| Formula | Case | Method | Remark | Result |
|---|---|---|---|---|
| bare Cu(111) substrate | ordered monolayer of the sulfonic acid C4H10O3S (R-SO3H → RSO3* + ½ H2, R = butyl), grafting density 5.21 molecules/nm², 2 per simulation cell | r2SCAN+rVV10 on rev-vdW-DF2 geometries | this kind of calculation missed its lab check; such changes were mostly too negative | change in work function after coating (Δφ) -0.55 eV |
| HfO2(-111) (monoclinic, clean surface) | ordered monolayer of the sulfonic acid C6H6O3S (R-SO3H → RSO3* + H*, R = phenyl, H* on a surface anion), grafting density 2.29 molecules/nm², 1 per simulation cell | r2SCAN+rVV10 on rev-vdW-DF2 geometries | this kind of calculation missed its lab check; such changes were mostly too negative | work function change upon coating (vacuum level shift, no band bending) -0.42 eV |
| bare anatase TiO2(101) | ordered monolayer of the thiol C2H6S (R-SH → RS* + H*, R = ethyl, H* on a surface anion), 2.58 molecules per nm², 1 per cell | optB88-vdW on rev-vdW-DF2 geometries | this kind of calculation missed its lab check; such changes were mostly too negative; protons moved, so the layer isn't quite the equation's product | work function change upon coating (vacuum level shift, no band bending) -1.33 eV |
| bare W(110) substrate | ordered monolayer of the alcohol C12H26O (R-OH → RO* + ½ H2, R = dodecyl), grafting density 3.54 molecules/nm², 1 per simulation cell | rev-vdW-DF2 | this kind of calculation missed its lab check; such changes were mostly too negative | change in work function after coating (Δφ) -2.12 eV |
| clean alpha-Al2O3 (0001) | ordered monolayer of the phosphonic acid C12H24F3O3P (R-PO(OH)2 → RPO3H* + H*, R = 12,12,12-trifluorododecyl, H* on a surface anion), grafting density 3.83 molecules/nm², 3 per simulation cell | r2SCAN+rVV10 on rev-vdW-DF2 geometries | this kind of calculation missed its lab check; such changes were mostly too negative; includes a rearrangement of the surface | work function change upon coating (vacuum level shift, no band bending) 0.61 eV |